First-principles data

## amorphous InGaZnO4 (a-InGaZnO4), O atom (bonded to 1 In and 2 Ga; to 1 In and 3 Ga without the defect; 2.06 Å from the defect) at an O vacancy holding two H (charge 0; as two H on metals; the missing O was bonded to 2 Ga and 1 Zn; nearest metals Ga at 1.9 Å, Zn at 2.1 Å, Ga at 2.5 Å, Ga at 3.1 Å and Zn at 3.4 Å)
r²SCAN results
remark: such values missed their lab check; a learned potential made the glass; the sign means little, as η is near 1
¹⁷O quadrupolar coupling constant C_Q: 3.67 MHz
η (EFG): 0.97